We ran PBEsol on FeRu5Sn6 (C2/m) and found that its polycrystalline P-wave velocity is 5.033 km/s, its shear sound speed (polycrystalline) is 2.603 km/s and its elastic-constant Debye temperature TD is 324.7 K.
When Cu6PbWTe8 (F-43m) is calculated with PET-OMAD-S (machine-learned potential), the polycrystalline P-wave velocity is 2.860 km/s, the shear sound speed (polycrystalline) is 1.398 km/s and the elastic-constant Debye temperature TD is 156.5 K.
We ran vdW-DF2 on BeHg3S4 (P-43m) and found that its polycrystalline P-wave velocity is 3.476 km/s, its shear sound speed (polycrystalline) is 1.743 km/s and its elastic-constant Debye temperature TD is 198.7 K.
We ran PET-OMat-S (machine-learned potential) on NbRu4Al (F-43m) and found that its polycrystalline P-wave velocity is 5.625 km/s, its shear sound speed (polycrystalline) is 2.313 km/s and its elastic-constant Debye temperature TD is 313.3 K.
When DyCu2Pb (Fm-3m) is calculated with MACE-MPA-0 (machine-learned potential), the polycrystalline P-wave velocity is 3.054 km/s, the shear sound speed (polycrystalline) is 1.440 km/s and the elastic-constant Debye temperature TD is 179.2 K.
We ran PET-OMat-S (machine-learned potential) on Sc3CrN (Pm-3m) (remark: not the ground state) and found that its polycrystalline P-wave velocity is 7.259 km/s, its shear sound speed (polycrystalline) is 3.853 km/s and its elastic-constant Debye temperature TD is 495.5 K.
When TiTcPtAl (F-43m) is calculated with PET-OMat-S (machine-learned potential), the polycrystalline P-wave velocity is 5.689 km/s, the shear sound speed (polycrystalline) is 3.159 km/s and the elastic-constant Debye temperature TD is 428.3 K.
When BaCoZn3 (Pm-3m) is calculated with SevenNet-l3i5 (machine-learned potential), the polycrystalline P-wave velocity is 3.891 km/s, the shear sound speed (polycrystalline) is 2.036 km/s and the elastic-constant Debye temperature TD is 242.8 K.
When Ba2GaTaO6 (Fm-3m) is calculated with PET-MAD-S 1.6 (machine-learned potential), the polycrystalline P-wave velocity is 6.112 km/s, the shear sound speed (polycrystalline) is 3.511 km/s and the elastic-constant Debye temperature TD is 492.3 K.
When Co2NiCu (P21/m) is calculated with PBEsol, the polycrystalline P-wave velocity is 6.088 km/s, the shear sound speed (polycrystalline) is 3.238 km/s and the elastic-constant Debye temperature TD is 490.2 K.
When L12 AgCu3 is calculated with PBEsol, the polycrystalline P-wave velocity is 4.757 km/s, the shear sound speed (polycrystalline) is 2.294 km/s and the elastic-constant Debye temperature TD is 329.0 K.
We ran MACE-MPA-0 (machine-learned potential) on Cs2PtBr6 (Fm-3m) (using the Cs2NpBr6 cell parameters) and found that its polycrystalline P-wave velocity is 1.637 km/s, its shear sound speed (polycrystalline) is 1.001 km/s and its elastic-constant Debye temperature TD is 95.12 K.
When MnHfF6 (R-3) is calculated with MACE-MPA-0 (machine-learned potential) (remark: doubtful), the polycrystalline P-wave velocity is 5.424 km/s, the shear sound speed (polycrystalline) is 2.450 km/s and the elastic-constant Debye temperature TD is 314.6 K.
We ran PBEsol on Sc2TiGe (Cmcm) (remark: doubtful: it relaxed to a cell whose proportions differ from the given one's by over 8%) and found that its polycrystalline P-wave velocity is 5.295 km/s, its shear sound speed (polycrystalline) is 2.614 km/s and its elastic-constant Debye temperature TD is 331.7 K.
When SrO (Fm-3m) is measured, the longitudinal speed of sound is 5.761 km/s (240 K, Hill average of single-crystal elastic constants), the transverse speed of sound is 3.43 km/s (rock salt, polycrystal) and the Debye temperature is 437.8 K (rock salt, 298 K, from elastic constants, Hill average of single-crystal elastic constants, ultrasonic pulse). When rock-salt SrO is calculated with MACE-MPA-0 (machine-learned potential), the polycrystalline P-wave velocity is 5.742 km/s, the shear sound speed (polycrystalline) is 3.397 km/s and the elastic-constant Debye temperature TD is 431.1 K.
We ran SevenNet-l3i5 (machine-learned potential) on TiCo5 (F-43m) and found that its polycrystalline P-wave velocity is 6.134 km/s, its shear sound speed (polycrystalline) is 3.102 km/s and its elastic-constant Debye temperature TD is 450.6 K.
We ran PET-OMat-S (machine-learned potential) on Au2Ga (Fm-3m) and found that its polycrystalline P-wave velocity is 2.787 km/s, its shear sound speed (polycrystalline) is 0.758 km/s and its elastic-constant Debye temperature TD is 95.77 K.
When Cd3PbTe4 (Pm-3m) is calculated with PET-MAD-S 1.6 (machine-learned potential), the polycrystalline P-wave velocity is 3.274 km/s, the shear sound speed (polycrystalline) is 1.824 km/s and the elastic-constant Debye temperature TD is 194.7 K.
When NbRu2Zn (Fm-3m) (on the lattice of WRu2Zn) is calculated with MACE-MPA-0 (machine-learned potential), the polycrystalline P-wave velocity is 6.527 km/s, the shear sound speed (polycrystalline) is 3.313 km/s and the elastic-constant Debye temperature TD is 454.8 K.
We ran optB86b-vdW on LiLuPtGe (F-43m) and found that its polycrystalline P-wave velocity is 3.808 km/s, its shear sound speed (polycrystalline) is 1.952 km/s and its elastic-constant Debye temperature TD is 255.3 K.
We ran r2SCAN on TiFeNi2 (I4/mmm) (using the TiFePt2 cell parameters) (remark: doubtful) and found that its polycrystalline P-wave velocity is 4.412 km/s, its shear sound speed (polycrystalline) is 2.662 km/s and its elastic-constant Debye temperature TD is 359.8 K.
We ran EAM (force field) on TaW2Ag (Fm-3m) (remark: doubtful: the cell is unstable against strain in DFT) and found that its polycrystalline P-wave velocity is 4.859 km/s, its shear sound speed (polycrystalline) is 2.432 km/s and its elastic-constant Debye temperature TD is 316.5 K.
We ran LDA on half-Heusler ZrPdPb (remark: doubtful: the cell isn't fully relaxed) and found that its polycrystalline P-wave velocity is 4.420 km/s, its shear sound speed (polycrystalline) is 2.297 km/s and its elastic-constant Debye temperature TD is 277.0 K.
Measurements on AuCu3 (Pm-3m) find a Debye temperature of 284 K. When L12 AuCu3 (Pm-3m) is calculated with SevenNet-l3i5 (machine-learned potential), the polycrystalline P-wave velocity is 4.045 km/s, the shear sound speed (polycrystalline) is 1.747 km/s and the elastic-constant Debye temperature TD is 247.2 K.